Computed values

compound  case  functional  transition level above valence band (+1/0) [eV]  transition level below conduction band (+1/0) [eV]
diamond-cubic germanium  substitutional N atom, net spin 0 μB at charge +1 and 1 μB at charge 0  HSE06  0.31  0.48